First-principles data

MoSi2-type Ti2Zn, structure optimized with r2SCAN
functional: HSE06
average Fermi velocity: 4.35 ×10⁵ m/s

aqueous-phase reaction GeH(SiH3)2-GeH3 + OH⁻ (Ge–Ge cleavage, SiGe cluster model), adduct-free direct pathway, 1 M etchant, 3 added explicit waters
functional: PBE0-D3(BJ)/SMD//B3LYP-D4
remark: this method missed its lab check
G(reactant complex) − G(separated reactants) at 25 °C: 33.7 kJ/mol
free-energy barrier from the infinitely separated reactants to the first TS at 25 °C (Ge–O bond formation, Ge–Ge bond rupture and H transfer): 92.3 kJ/mol
free energy at 25 °C of the bond-cleaved intermediate with a new group on the centre, relative to the isolated reactants: 90.3 kJ/mol
ΔG(separated reactants → TS2) at 25 °C (H transfer): 114.5 kJ/mol
Gibbs free energy change from the separated reactants to the product complex at 25 °C: 58.7 kJ/mol

amorphous In-Ga-Zn oxide (In:Ga:Zn = 1:3:2), Ga atom (neighbours O at 1.88, 1.88, 1.95 and 2.02 Å; H at 1.71 Å; nearest metal In at 3.01 Å; 1.71 Å from the defect) at an O vacancy holding one H (charge +1; as H on metal; the missing O was bonded to 1 In and 2 Ga; nearest metals Ga at 1.8 Å, In at 2.1 Å, Ga at 2.8 Å, Ga at 3.2 Å and Ga at 3.2 Å)
functional: LAK ΔSCF on r²SCAN geometries
remark: not checked against measurements; a learned potential made the glass; without the cell's charged background, about 0.2 eV higher per unit of positive charge
Ga 2p binding energy relative to the average for gallium in the defect-free film: 0.06 eV

unsupported 6-cation-layer HfO2 (100) slab cleaved from the antipolar Pbca phase, 1 adsorbed HF per face per 26 Å² surface unit cell, indices based on a 10.0 × 5.2 × 5.0 Å unit cell
functional: HSE06 on r²SCAN+rVV10 geometries
remark: this method missed its lab check; sensitive to the arrangement of H; the k-mesh can miss a band edge
ionisation energy I from bulk E_v (mean of top and bottom faces): 9.22 eV

3C-SiC [F-43m], O on C's site next to a vacancy of C, 3C polytype, charge +1, spin 1/2, about Cs symmetry, nucleus: C with 4 Si at 1.87 to 2.02 Å, 3.42 Å from the atom with the most spin, mean of 2 alike
functional: DD-PBE0 on HSE06 geometries
A_iso(¹³C): 39.6 MHz
axial component b of the carbon-13 hyperfine tensor (A∥ = a + 2b): 4.78 MHz
spin density integrated over the atom's Voronoi cell: 0.050 electrons

reaction Ru(cymene)(chd)* → Ru(cyclo[C(CH(CH3)2)CHCHC(CH2)CHCH])(chd)* + H* on Ru(0001) precovered with 5.0 H per nm², 1.59 nm² cell, chd: 1,3-cyclohexadiene, cymene: p-cymene
functional: RPBE//rev-vdW-DF2
remark: the search may have missed a lower arrangement of the layer
transition-state destabilization relative to the clean surface, both energies referenced to the gas (positive = less stable): 0.13 eV

amorphous GaZnO_x (Ga/Zn = 2/1), O atom (bonded to 2 Ga at 1.84 to 1.89 Å), quenched, defect-free, sample ID 2
functional: LAK on r²SCAN geometries
remark: such values missed their lab check; a learned potential made the glass
¹⁷O quadrupole coupling constant (C_Q): 4.31 MHz

amorphous SiO2 surface with 4.1 OH groups per nm², band of the symmetric C-H stretch of CH3 bonded to Si (2 modes per cell) at the reacting site after the step O-H* + O-SiMe2(NMe2)* → (O)2SiMe2* + HNMe2 (earlier: SiMe2(NMe2)2 binds at O-H and loses NMe2 as HNMe2), in-plane cell area of 1.5 nm²
functional: r²SCAN+rVV10
remark: such values missed their lab check in r2SCAN+rVV10; one small patch, and a learned potential made the glass; the product may have lower forms
harmonic frequency ω of the band's lowest-frequency mode: 3017 cm^-1
ω_harm (highest mode of the band): 3024 cm^-1